r2SCAN gives a neutral V_Y center in Sn2Al3RuY3 (space group P-62m, No. 189) (Y-rich regime) an unrelaxed formation energy E_f of 3.80 eV and a change in total magnetic moment of 0.0 Bohr magnetons.
r2SCAN gives Cu at infinite dilution in Hf5Te4 (space group I4/m, No. 87) (remark: it replaces Hf; with a chemical potential of -0.25 eV for the replaced atom) a solution energy relative to the elemental solute of 0.73 eV.
r2SCAN predicts that a neutral V_Nb center in Nb4Sr5O15 (space group P-3c1, No. 165) (Nb-rich chemical potential, lattice site 4c, frac. coords. [0, 0, 0.09]) has an E_f of 12.75 eV.
r2SCAN predicts that the scandium arsenate (112) surface (space group Cmcm, No. 63) (top layer O, then O, from the bulk band edges) has an E_vac − E_CBM of 4.10 eV.
r²SCAN with HSE06 band edges predicts that a V_O center in yttrium gallium garnet (space group Ia-3d, No. 230) (remark: further charges may be stable) has a number of unpaired electrons per defect of charge +2 of 0.00, a number of unpaired electrons per defect of charge +1 of 1 and a number of unpaired electrons per defect of charge 0 of 0.00.
r2SCAN predicts that the RhCrTi2 (100) surface (space group P4/mmm, No. 123) (top layer half a layer of Ti, then CrRh) has a sphere-integrated magnetisation of the outermost titanium atoms of 0.63 Bohr magnetons.
HSE06 gives Ce on Hf's site in HfO2 (space group Pca21) a photoluminescence linewidth at room temperature for recombination of a valence-band hole with the defect in charge state -1 of 0.68 eV.
r2SCAN gives Ag3F8 (space group P21/c) an E_f of -1.22 eV/atom.
r²SCAN with HSE06 band edges predicts that a Mg_Y center in double perovskite YBa2SbO6 (space group Fm-3m, No. 225) has an acceptor level (0/-) above E_v of 0.84 eV and an acceptor level (0/-) below E_c of 4.89 eV.
r²SCAN+rVV10 with HSE06 band edges gives a H_i center in CdMg2SeS2 (space group Cmc2_1, No. 36) (optimal growth conditions for forming the defect) a defect formation energy at the valence band maximum (q = +1) of 0.01 eV and a defect formation energy at the valence band maximum (q = -1) of 4.44 eV.
r2SCAN predicts that O/P site exchange in tetragonal yttrium orthophosphate (charge: 0) (remark: ends as another defect, in which an exchanged atom lies far from the site that it was given) has a site-exchange energy for two neighboring atoms of 13.69 eV.
HSE06 predicts that a disordered solid solution of ZnSe0.964O0.036 (space group P6_3mc, No. 186) has a calculated band gap including spin-orbit coupling of 2.11 eV and a calculated band gap bowing parameter of 6.89 eV.
r2SCAN gives the Ni3La2 (001) surface (space group Cmce, No. 64) (top layer half a layer of Ni, then La) an E_vac − E_F of 2.59 eV.
r²SCAN+rVV10 with HSE06 band edges predicts that interstitial Te in CaAgSbTe3 (space group P21/m) (in the growth that favours it most) has a defect formation energy at the valence band maximum (q = +2) of 0.32 eV, a defect formation energy at the valence band maximum (q = +1) of 0.84 eV, a defect formation energy at the valence band maximum (q = 0) of 1.38 eV, a defect formation energy at the valence band maximum (q = -1) of 2.40 eV and a defect formation energy at the valence band maximum (q = -2) of 3.14 eV.
r²SCAN with HSE06 band edges gives a H_i center in BaSi7N10 (space group Pc, No. 7) (optimal growth conditions for forming the defect) a midgap formation energy of 1.15 eV.
r2SCAN predicts that the MnLa4OS6 (11-20) surface (space group P6_3mc, No. 186) (top layer S, then LaS and La2MnOS2) has a surface relaxation Δz of the outer S atoms (relative to the slab center, outward positive) of -0.29 Å.
HSE06 gives F on O's site in C4H4BrN2NaO3 (space group C2/c) (site 8f at 0.15 0.36 0.86) a donor level (+/0) above E_v of 1.94 eV, a donor level (+/0) below E_c of 2.53 eV, an acceptor level (0/-) above E_v of 2.04 eV and an acceptor level (0/-) below E_c of 2.43 eV.
r²SCAN with HSE06 band edges gives a V_Be center in beryllium diphosphide (space group C2/c, No. 15) (8f site at (0.08, 0.19, 0.08), most favorable growth conditions for the defect) (remark: further charges may be stable) a defect formation energy at the valence band maximum (q = -1) of 2.62 eV and a defect formation energy at the valence band maximum (q = -2) of 4.09 eV.
r2SCAN predicts that the Nb3B4 (101) surface (space group Immm, No. 71) (top layer B, then Nb and B) has a mean tensile surface stress (τ_11 + τ_22)/2 of 3.0 N/m.
r²SCAN+rVV10 with HSE06 band edges gives a S_Se center in ordered CdSe0.25S0.75 (space group Pmn2_1, No. 31) (optimal growth conditions for forming the defect) a defect formation energy at the valence band maximum (q = +2) of 0.77 eV and a defect formation energy at the valence band maximum (q = 0) of -0.03 eV.
HSE06 gives a Cd_Na center in Suzuki phase CdNa6Cl8 a donor level (+/0) above E_v of 4.45 eV, a donor level (+/0) below E_c of 1.14 eV, an acceptor level (0/-) above E_v of 4.90 eV and an acceptor level (0/-) below E_c of 0.70 eV.
r²SCAN+rVV10 predicts that the HgCs3Cl5 (001) surface (space group Pnma, No. 62) (top layer Cl, then Cs, from the bulk band edges) has an E_vac − E_CBM of 3.17 eV.
r²SCAN+rVV10 with HSE06 band edges gives a Nd_La center in AuLaBaSeS2 (space group Cmcm, No. 63) (optimal growth conditions for forming the defect) a midgap formation energy of 0.07 eV.
r²SCAN+rVV10 gives the PdLa2As2 (10-12) surface (space group P6_3/mmc, No. 194) (top layer La, then half a layer of Pd and As) a surface relaxation Δz of the outer La atoms (relative to the slab center, outward positive) of -0.17 Å.
r²SCAN with HSE06 band edges predicts that Ge vacancy in Lu2Ge2O7 (space group P-1) (site 2i at 0.3 0.33 0.73, in the growth that favours it most) (remark: further charges may be stable) has a midgap formation energy of 5.38 eV.
HSE06 predicts that a Mn_i center in bixbyite yttrium(III) oxide has a PL band width W(300 K) for electron capture by the +3 state of 0.88 eV.
r²SCAN with HSE06 band edges gives Mg on Na's site in NaPO3NH3 (space group P63) (in equilibrium with the phases into which the crystal would decompose) (remark: further charges may be stable) a defect formation energy at the valence band maximum (q = +1) of -2.67 eV and a defect formation energy at the valence band maximum (q = -1) of 11.68 eV.
r²SCAN with HSE06 band edges predicts that an Al_Mg center in ordered Mg0.2Zn0.8S (space group P3m1, No. 156) (Wyckoff position 1a at (0, 0, 0.2), chemical potentials most favourable to the defect) has a midgap formation energy of -0.53 eV.
r2SCAN predicts that a neutral V_O center in low-barium disilicate (Wyckoff position 8d at (0.22, 0.05, 0.35), in the O-rich limit) has an E_f of 5.56 eV.
CCSD(T) embedded in RPA+ predicts that C migration by the interstitial mechanism in Al2O3 (corundum, charge -2) (remark: this method missed its lab check) has a migration energy barrier for 3D percolation of 2.20 eV.
HSE06 predicts that Hg on Ge's site in Ag2HgGeS4 (space group I-42m) has a double acceptor level (-/2-) above E_v of 0.68 eV and a double acceptor level (-/2-) below E_c of 0.54 eV.
HSE06 gives the (110) surface of MgZn2S3 (space group Cmc21) (ending in MgZnS2 over Zn2S2, from the bulk band edges) a valence band maximum below the vacuum level of 6.75 eV.